monoclinic Cs$_{2}$SnTeS$_{2}$ (C2/m, #12) by r²SCAN -> r2SCAN band gap without spin-orbit coupling 2.04 eV
monoclinic AcZnSbO$_{5}$ (C2/c, #15) by r²SCAN -> r2SCAN band gap without spin-orbit coupling 2.94 eV
Sr2LaNbN4 (Pmn21) by r²SCAN -> r2SCAN band gap without spin-orbit coupling 2.09 eV
monoclinic Ag$_{3}$SbI$_{2}$F$_{6}$ (C2/m, #12) by r²SCAN -> r2SCAN band gap without spin-orbit coupling 2.10 eV
rhombohedral K$_{2}$TiMo$_{3}$O$_{12}$ (R-3m, #166) by r²SCAN -> r2SCAN band gap without spin-orbit coupling 2.27 eV
C18S2F10 (P-1) by r²SCAN -> r2SCAN band gap without spin-orbit coupling 2.30 eV
rhombohedral NaTl$_{2}$AgF$_{6}$ (R3, #146) by r²SCAN -> r2SCAN band gap without spin-orbit coupling 2.27 eV
rhombohedral K$_{3}$La$_{3}$SnS$_{8}$ (R-3m, #166) by r²SCAN -> r2SCAN band gap without spin-orbit coupling 1.25 eV
tetragonal Hg$_{2}$SnSe$_{4}$ (I-4, #82) by r²SCAN -> r2SCAN band gap without spin-orbit coupling 0.59 eV
orthorhombic SrSn$_{3}$Te$_{4}$ (Cmmm, #65) by r²SCAN -> r2SCAN band gap without spin-orbit coupling 0.36 eV
monoclinic palladium(II) diphosphate (C2/c, #15) by r²SCAN -> r2SCAN band gap without spin-orbit coupling 1.17 eV
rhombohedral Cs$_{2}$Zr$_{7}$CI$_{18}$ (R-3, #148) by r²SCAN -> r2SCAN band gap without spin-orbit coupling 0.10 eV